First-principles data

formula  space group  functional  result
CaAu$_{4}$Zn$_{2}$Sn  R$\bar{3}$m, #166  r2SCAN  avg. Bader charge (Ca) 1.47 e; avg. Bader charge (Au) -0.78 e; avg. Bader charge (Zn) 0.48 e; avg. Bader charge (Sn) 0.69 e
rhombohedral Y$_{2}$Ni$_{7}$  -  r2SCAN  avg. Bader charge (Y) 1.62 e; avg. Bader charge (Ni) -0.46 e
Ba$_{6}$AlSb$_{2}$  P$\bar{6}$2m, #189  r2SCAN+rVV10  avg. Bader charge (Ba) 1.02 e; avg. Bader charge (Al) -2.21 e; avg. Bader charge (Sb) -1.95 e
Na3PaPu2Se6  C2/m  r2SCAN+rVV10  avg. Bader charge (Na) 0.86 e; avg. Bader charge (Pa) 2.06 e; avg. Bader charge (Pu) 1.61 e; avg. Bader charge (Se) -1.31 e
Mg4AuGa  R-3m  r2SCAN  avg. Bader charge (Mg) 1.46 e; avg. Bader charge (Au) -2.99 e; avg. Bader charge (Ga) -2.87 e
Zr6Ga2C  P21/c  r2SCAN  avg. Bader charge (Zr) 1.05 e; avg. Bader charge (Ga) -2.03 e; avg. Bader charge (C) -2.24 e
Y$_{3}$RhPt$_{2}$In$_{2}$Ge  Amm2, #38  r2SCAN  avg. Bader charge (Y) 1.74 e; avg. Bader charge (Rh) -1.14 e; avg. Bader charge (Pt) -1.83 e; avg. Bader charge (In) -0.04 e; avg. Bader charge (Ge) -0.32 e
Ba$_{2}$(O$_{2}$)F$_{2}$  C2/m, #12  r2SCAN  avg. Bader charge (Ba) 1.65 e; avg. Bader charge (O) -0.79 e; avg. Bader charge (F) -0.86 e